Computed values

bare Ru(0001), reaction Ru(tmm)(CO)3 → Ru(tmm)(CO)2* + CO* (Ru(tmm)(CO)3 = tricarbonyl(trimethylenemethane)ruthenium) at a full inhibitor layer of iodoethane (bound by EtI → C2H4* + I* + ½ H2; 2.5 per nm²), less one molecule per cell,, 1.57 nm² cell; r2SCAN+rVV10 (remark: not checked against measurements; from a constrained structure, not a true saddle; the inhibitors move aside, over an unknown barrier); transition-state energy (relative to the separated reactants) -3.11 eV; activation barrier (from the adsorbed state) 0.36 eV; shift of the transition-state energy by the inhibitor (inhibited less uninhibited surface, each at its best site) 0.83 eV
InGaZnO4 in the amorphous state, O atom (neighbours Zn at 1.94 Å (which has 4 O), Zn at 1.95 Å (4 O), In at 2.11 Å (5 O), Zn at 2.33 Å (5 O)), defect-free, quenched sample 1; r²SCAN (remark: not checked against measurements; a learned potential made the glass); initial-state O 1s binding-energy shift (relative to its element's mean in the defect-free film) 0.21 eV